Computed values

zinc-blende TiC (F-43m), (110) surface, 8.3 Å film
functional: PBEsol
mean distance to the nearest neighbour: 1.980 Å
distance between the film's outermost nuclei: 6.496 Å
shortest distance between two atoms: 1.960 Å